Simulation summary

1. Na2Cu2ZrS4 (C2/m): DFT (r2SCAN) main component Vzz of the EFG tensor at Na -0.42 ×10²¹ V/m², ηQ(Na) 1, magnitude of e²qQ/h at the Na site 1.05 MHz, highest ν_NQR(Na) 0.607 MHz, main component Vzz of the EFG tensor at Cu 1.81 ×10²¹ V/m², ηQ(Cu) 0.33
2. monoclinic Ca2HfO6Ti (P2_1/c, no. 14): DFT (r2SCAN) main component Vzz of the EFG tensor at Ca -2.26 ×10²¹ V/m², ηQ(Ca) 0.08, magnitude of e²qQ/h at the Ca site 2.23 MHz, highest ν_NQR(Ca) 0.477 MHz, main component Vzz of the EFG tensor at Hf 3.83 ×10²¹ V/m², ηQ(Hf) 0.94
3. tetragonal AsLiRu (P4/nmm, no. 129): DFT (r2SCAN) main component Vzz of the EFG tensor at Li -0.12 ×10²¹ V/m², ηQ(Li) 0.00, magnitude of e²qQ/h at the Li site 0.117 MHz, highest ν_NQR(Li) 0.059 MHz, main component Vzz of the EFG tensor at Ru 4.73 ×10²¹ V/m², ηQ(Ru) 0.00
4. cubic Ag3TaTe4 (P-43m, no. 215): r²SCAN+rVV10 main component Vzz of the EFG tensor at Ag -4.11 ×10²¹ V/m², ηQ(Ag) 0.00, main component Vzz of the EFG tensor at Ta 0.00 ×10²¹ V/m², main component Vzz of the EFG tensor at Te -6.58 ×10²¹ V/m², ηQ(Te) 0.00
5. rhombohedral Au4Sr3 (R-3, no. 148): DFT (r2SCAN) main component Vzz of the EFG tensor at Sr -2.36 ×10²¹ V/m², ηQ(Sr) 0.72, magnitude of e²qQ/h at the Sr site 17.4 MHz, highest ν_NQR(Sr) 2.78 MHz
6. orthorhombic Ce2HfSe5 (Pnma, no. 62): DFT (r2SCAN) main component Vzz of the EFG tensor at Hf 11.3 ×10²¹ V/m², ηQ(Hf) 0.98, magnitude of e²qQ/h at the Hf site 922 MHz, highest ν_NQR(Hf) 177 MHz
7. triclinic F6InPt (P-1, no. 2): DFT (r2SCAN) main component Vzz of the EFG tensor at In -12.4 ×10²¹ V/m², ηQ(In) 0.07, magnitude of e²qQ/h at the In site 232 MHz, highest ν_NQR(In) 38.7 MHz
8. triclinic C41H35FeNP2 (P1, no. 1): r²SCAN+rVV10 main component Vzz of the EFG tensor at N -7.28 ×10²¹ V/m², ηQ(N) 0.36, magnitude of e²qQ/h at the N site 3.60 MHz, highest ν_NQR(N) 3.02 MHz, main component Vzz of the EFG tensor at Fe 7.43 ×10²¹ V/m², ηQ(Fe) 0.53